Calculated properties

## a-In–Ga–Zn–O with cation ratio In:Ga:Zn = 10:1:1, O atom (bonded to 2 In and 1 Ga; 3.73 Å from the defect) at interstitial H (charge +1; as a hydroxyl; nearest metals In at 2.6 Å, In at 2.6 Å, Zn at 2.7 Å, In at 2.8 Å and In at 3.3 Å)
r²SCAN results
remark: not checked against measurements; a learned potential made the glass; without the cell's charged background, about 0.2 eV higher per unit of positive charge; with the core hole its sign may differ
initial-state oxygen 1s core-electron binding energy minus its mean value in the film without defects: -0.24 eV
O 1s binding energy shift without final-state effects, relative to the same atom in the absence of the defect: 0.12 eV

## AlMe2(OiPr) adsorbed on bare hexagonal La2O3(0001), molecularly adsorbed at 0.83 per nm²
r²SCAN+rVV10 results
substrate deformation energy E_def,sub: 0.30 eV
ΔE_def of the adsorbate: 0.72 eV
ΔE_int of the deformed adsorbate and slab: -4.13 eV
ΔEc,nl on adsorption (nonlocal dispersion term): -0.55 eV

## amorphous In-Ga oxide (In:Ga = 1:2), O atom (bonded to 1 In and 3 Ga; 3.73 Å from the defect) at an O vacancy (charge 0; the missing O was bonded to 3 In and 1 Ga; nearest metals Ga at 1.8 Å, In at 2.0 Å, In at 2.0 Å, In at 2.8 Å and In at 3.6 Å)
r²SCAN results
remark: such values missed their lab check; a learned potential made the glass
¹⁷O quadrupolar coupling constant C_Q: -2.18 MHz
electric field gradient asymmetry parameter: 0.55

## aqueous conversion of [CuBr2(H2O)3] (square pyramidal, doublet) to [CuBr2(H2O)4] (octahedral, doublet), water in the balanced reaction taken as liquid
LC-ωPBE-D3(BJ)/SMD//B3LYP-D4 with no outer waters results
remark: not checked against measurements
ΔG°(25 °C): 15.6 kJ mol⁻¹

## the reaction CoCl2* → CoCl* + Cl* on Si-terminated CoSi2(111) precovered with 10.8 H per nm², 1.12 nm² cell
harmonic transition-state theory on rev-vdW-DF2 results
remark: this method missed its lab check on clean surfaces' barriers
log10(kf/s⁻¹) at 200 °C: 1.5
log10(kf/s⁻¹) at 300 °C: 3.5
log10(kf/s⁻¹) at 400 °C: 4.8
log₁₀(k_−1/s⁻¹), reverse step, per site with θ = 1 for each reacting adsorbate, T = 300 °C: -0.1
log10 of the reactive uptake coefficient at 300 °C, excluding site blocking by the layer: 0.0

## gaseous SiH2F(NsBu2), name: (di-sec-butylamino)fluorosilane
G0W0@ωB97X-D3(BJ)//ωB97X-D3(BJ) results
remark: not checked against measurements
ionization energy of occupied level 28, counted from the highest, degenerate levels grouped: 36.4 eV

## HN(CH3)2 adsorbed on Al/Cu-terminated η2-CuAl(001) (axes b < c < a)
rev-vdW-DF2 results
remark: this method missed its lab check
adsorption energy (negative values indicate binding): -1.40 eV
reaction energy to form it from the gases CH4, NH3 and H2: 0.49 eV

## the aqueous cleavage of the Si-O bond of SiF3-OZr(OH)3 (a cluster model of a silicate of Zr) by H3PO4, 3 further explicit waters, etchant at 1 mol/L, associative path
ωB97M-V/SMD//B3LYP-D4 results
remark: this method missed its lab check; no saddle was found, so a constrained structure stands in for it; includes the metal's uptake of water; the metal may hold too few waters; forms with a further bridge, which can be much lower, were left out
ΔG(TS3, Si–O cleavage) vs. separated reactants at 25 °C: -1.4 kJ mol⁻¹

## TiSi2 [Cmcm], vacancy-assisted Ir migration, substituting for Ti, with an Ti vacancy partner, cell setting a < c < b
r²SCAN results
Bader charge on Ir at the saddle point: -2.23 e
μ(Ir) at the transition state: 0 Bohr magnetons
relaxation volume at the saddle point: 15.3 Å^3
minimum Ir-Si distance at the transition state: 2.25 Å
minimum Ir-Ti distance at the transition state: 2.88 Å

## a shorted capacitor of polar (Pca21) Hf0.5Zr0.5O2 (111) between Ru(0001) electrodes, 6 cation planes thick, ordered alloy, hcp Ru strained to fit the film, abrupt single-domain model, polarization counted from cubic fluorite, with Nb in place of the metal of the electrode's first plane at its top interface
PBEsol on r²SCAN+rVV10 geometries results
remark: not checked against measurements; such voltages were far off in lab checks, mostly with the wrong sign
top-minus-bottom electron barrier asymmetry at D = 0, expressed as a voltage: -0.64 V

## a-In–Ga–Zn–O with cation ratio In:Ga:Zn = 3:1:1, O atom (neighbours Zn at 2.12 Å (which has 5 O), In at 2.12 Å (6 O), In at 2.13 Å (6 O), Zn at 2.14 Å (6 O)), quenched, defect-free, sample ID 8, 1 eV broadening applied, energy calibrant: measured ZnO peak
LAK with a full core hole on r²SCAN geometries results
remark: not checked against measurements; a learned potential made the glass
σ_peak (O K-edge absorption, 1st of 2 peaks): 0.82 Mb
O K-edge XAS intensity at the top of peak 2 of 2 (as a cross section): 1.15 Mb

## H/Ru(0001) (1 ML, fcc hollow), C atom (in a molecule with no bond to the surface; bonded to 3 H and N; one of 4 alike) of intact adsorbed SiMe2(NMe2)2, θ = 0.99 nm⁻²
r²SCAN ΔSCF on r²SCAN+rVV10 geometries results
remark: not checked against measurements; at best metastable, as a reacted form is lower
work-function-corrected C 1s BE shift (adsorbate-free surface Φ added) relative to C bonded to 3 H and N in gas-phase Me2Si(NMe2)2: -0.78 eV
initial-state part of the C 1s shift (relative to C bonded to 3 H and N in gaseous SiMe2(NMe2)2, after adding the adsorbate-free surface's work function): 0.88 eV
final-state (screening) part of the C 1s shift (relative to C bonded to 3 H and N in gaseous SiMe2(NMe2)2, after adding the adsorbate-free surface's work function): -1.66 eV

## zinc-blende ZnS(110) with a monolayer of H2S (one per top-layer Zn) that is one-third dissociated to SH and H, surface S atom (bonded to Zn, and to W of the adsorbate; accepting 2 H bonds from S; 0.2 Å below the adsorbate-free surface's top heavy atom) beside the adsorbed product of the step S-H* + WF6 → S-WF5* + HF, θ = 0.82 nm⁻²
r²SCAN on r²SCAN+rVV10 geometries results
remark: the surface is metastable, as it has a lower form; the product may have lower forms
ground-state Bader charge of S: -0.79 e

## hydroxylated monoclinic HfO2(-111) slab carrying 2.3 bridging and 2.3 terminal OH groups per square nanometer, band of the S-O stretch of O bonded to S (one mode per cell) at the reacting site after the step OH* + MeSO3H → O3SMe* + H2O, slab model with a cell area of 1.3 nm²
PBEsol results
remark: not checked against measurements; the product may have lower forms; rough, from few k-points
per-cell infrared absorption intensity summed over x and y in the surface plane: 360 km/mol

## Al diffusion along the coherent interface of Cu(111) with two sheets of h-BN, matched at 1:1 surface cells, rotated by 0°, BN strained by 0.7% and 0.7%
r²SCAN+rVV10 results
remark: the same calculation in r2SCAN missed its lab check; an idealized interface
ΔE for moving the solute from its most stable bulk Cu site to the segregation site (negative = downhill): -0.09 eV

## indium zinc oxide (amorphous, 5 In per 1 Zn), Zn atom (bonded to 5 O; 3.71 Å from the defect) at an O vacancy holding two H (charge 0; as two H on metals; the missing O was bonded to 3 In; nearest metals In at 2.0 Å, In at 2.1 Å, In at 2.2 Å, In at 3.3 Å and Zn at 3.3 Å)
HSE06 on r²SCAN geometries results
remark: such values missed their lab check; a learned potential made the glass
⁶⁷Zn NQCC (C_Q): -23.4 MHz

## bare Cu2O(111), Si atom (in Cl3Si; bonded to 3 Cl, and to O of the surface) of reacted SiCl4 (split into Cl3Si (on Cu and O) and Cl (on Cu)), coverage 0.81 per nm²
PBEsol ΔSCF on r²SCAN+rVV10 geometries results
remark: not checked against measurements; another termination may be more stable; the surface is metastable, as it has a lower form; includes a rearrangement of the slab; other products may be lower; less sure, as electrons probably drifted into a level that the hole pulls down
Si 2p3/2 XPS peak shift in binding energy, referenced to Si with 4 bonded Cl neighbours in SiCl4 vapour: -1.58 eV

## unmodified palladium (111), ordered monolayer of the carboxylic acid C11H5F17O2 (R-COOH → RCOO* + ½ H2, R = 1H,1H,2H,2H-perfluorodecyl), 3.05 × 10¹⁴ molecules/cm², 1 per cell
rev-vdW-DF2 results
remark: r2SCAN+rVV10's magnetism here may be an artefact
number of gauche defects in the chains: 0 per cell
mean number of adsorbate–substrate bonds: 2 per molecule
average adsorbate–substrate bond length d(O–Pd): 2.09 Å

## otherwise clean GaSb(110), reaction CH3* → CH2* + H* (decomposition of an adsorbed fragment; the group's H moves to a surface Ga atom that is two bonds from its site, and its C atom bonds to a surface Sb atom that is bonded to its site) at two bonded surface atoms (Ga-CH3 and Sb-H), 1.58 nm² cell
r²SCAN+rVV10 results
change in zero-point energy on reaction: -0.09 eV

## Mo [Im-3m], cleavage through a sheet of interstitial H in the (100) plane, 2.52 H per nm² or 1 per 4 primitive cells of the plane, neutral cell, cut between atomic planes 1.58 Å apart
PBEsol on rescaled r²SCAN geometries results
remark: may be of another magnetic state
E_seg per H atom (bulk → relaxed cleavage surface, negative values weaken cohesion): -1.30 eV
change in relaxed work of separation ΔW_sep/W_sep,0 relative to the pure crystal: -7.5 %

## gaseous RuO((CH3)3CNH)F3
ωB97X-D3(BJ) results
dipole moment: 5.03 D

## the reaction HCl* → Cl* + H* on Al/Ru-terminated RuAl(110)
optB88-vdW//rev-vdW-DF2 results
remark: the same calculation in rev-vdW-DF2 missed its lab check; the saddle is mainly another motion than the bond's breaking
activation energy from the adsorbed reactant: 0.02 eV
transition-state level on the energy profile, with the gas-phase reactant as zero: -0.40 eV

## α-Al2O3, Ca–F complex (Ca_Al–F_O), charge +2, spin 1, about C1 symmetry, nucleus: O with 4 Al at 1.88 to 2.13 Å and 1 O at 2.14 Å, 7.11 Å from the atom with the most spin
HSE06 results
net p-electron spin within the atom's projector augmented-wave sphere: 0.412 electrons

## interstitial hydrogen near the interface between GeO2 and Ge(110), on the a-GeO2 side, 1.8 Å from interface 2, bonds to O: 1 at charge +1, 1 at charge -1
HSE06 results
remark: one site in one model; a metastable level; the H stays a proton, with its electrons on the stack's own atoms; this method missed its lab check
vertical transition level relative to the Ge valence band maximum, q = -1 → 0: -0.01 eV
E_relax after vertical transition (-1 → 0): 0.57 eV
ΔQ = (Σ mi ΔR_i²)^½ between charge states 0 and -1: 7.0 amu^½ Å

## HfSiO4 [I41/amd], N on O's site, net spin 1 μB at charge +4 and 2 μB at charge +3
HISS results
remark: it has rearranged away from the named sites; the same atoms are lower as another defect; one charge is never the lowest (negative U); the spin is unsure; one vibration describes it poorly; such barriers missed their lab check, and real ones can be far lower
classical hole capture barrier at charge +3 from the configuration coordinate diagram: 0.69 eV

## an extra Bi atom in amorphous TiB2, relaxed from the largest voids, mean over sites
r²SCAN results
remark: this method missed its lab check; a learned potential made the glass; the glass settled further at some sites; single hops understate the barrier to diffusion
lowest single-hop migration barrier: 4.77 eV

## cubic In2O3, C–H complex (C_O–H_i), total spin moment of 1 μB in the 0 charge state and 0 μB in the -1 charge state
r²SCAN results
remark: one charge is never the lowest (negative U); such values missed their lab check
Franck–Condon energy EFC in final charge state 0, from the ground-state geometry of initial charge state -1: 0.71 eV
SHR in charge state 0, from the geometry of charge state -1: 19
1D effective phonon energy ħΩ, charge 0, 0/-1 CCD: 30 meV
Franck–Condon energy EFC in final charge state -1, from the ground-state geometry of initial charge state 0: 0.85 eV
SHR in charge state -1, from the geometry of charge state 0: 21
1D effective phonon energy ħΩ, charge -1, 0/-1 CCD: 35 meV

## gallium zinc oxide (amorphous, 2 Ga per 1 Zn), O atom (bonded to 3 Ga and 1 Zn; 2.44 Å from the defect) at an O vacancy holding one H (charge -1; as H on metal; the missing O was bonded to 3 Ga; nearest metals Ga at 1.7 Å, Ga at 1.8 Å, Ga at 2.2 Å, Zn at 2.9 Å and Ga at 3.1 Å)
LAK on r²SCAN geometries results
remark: such values missed their lab check; a learned potential made the glass; metals trap two of the electrons
¹⁷O quadrupolar coupling constant C_Q: -2.56 MHz

## Pt(111) (clean surface), C atom (bonded to 3 H and C; C-C 1.49 Å) of intact adsorbed acetylacetone (enol), θ = 0.94 nm⁻²
PBEsol ΔSCF on r²SCAN+rVV10 geometries results
remark: not checked against measurements
core-level C 1s binding-energy shift (relative to C bonded to 3 H and C in gaseous Hacac, 1.49 Å from its heavy neighbour, after adding the adsorbate-free surface's work function): -0.93 eV

## single Ta adatom at a close-packed step of Nb(110)
PBEsol results
dNN(Nb) at the step foot: 2.53 Å
Bader net atomic charge at the bottom of the step: -0.22 e
magnitude of the Hirshfeld spin moment at the step's foot: 0.00 Bohr magnetons

## bare rutile SnO2(110), ordered monolayer of the thiol C11H25NS (R-SH → RS* + H*, R = 11-aminoundecyl, H* on a surface anion), 3.11 molecules per nm², 2 per cell
rev-vdW-DF2 results
remark: not checked against measurements; sensitive to the slab's thickness
ΔE_rxn per molecule (vs uncoated surface + gas, negative if favourable): -2.73 eV
area-normalized reaction energy with respect to the uncoated substrate and the vapor (negative values favorable): -8.5 eV/nm²

## monoclinic Ga2O3, Li–Sn complex (Li_Ga–Sn_Ga), charge +1, spin 1, on the Ga site with 4 O at a mean 1.84 Å and the Ga site with 6 O at a mean 2.00 Å, about Cs symmetry, nucleus: Sn with 6 O at 2.01 to 2.12 Å, part of the defect, 4.49 Å from the atom with the most spin
r²SCAN on HSE06 geometries results
remark: the isotropic part lacks core polarization
isotropic ¹¹⁹Sn hyperfine coupling constant A_iso: 5.73 MHz
anisotropic part (A∥ − a)/2 of the ¹¹⁹Sn hyperfine interaction: -0.15 MHz